Task: estimate the HSE03 result for ErAu₄ (#87).
Answer: density of states within about 0.2 eV of the Fermi level 1.174 states/eV per atom, spin polarisation near the Fermi level -76.55 % and largest spin moment on one atom 2.561 μB

Q: What does DFT-PBEsol give for Cu₃Al (#194)?
A: The density of states within about 0.2 eV of the Fermi level is 0.309 states/eV per atom.

Q: What does DFT-PBEsol give for the (0001) face of C40 tantalum digermanide (11.2 Å film)?
A: The density of states within about 0.2 eV of the Fermi level is 0.722 states/eV per atom.

Q: What does r²SCAN+SOC give for the (100) surface of BaLaAu4 (I-4m2) (6.3 Å film) (remark: doubtful)?
A: The density of states within about 0.2 eV of the Fermi level is 0.506 states/eV per atom.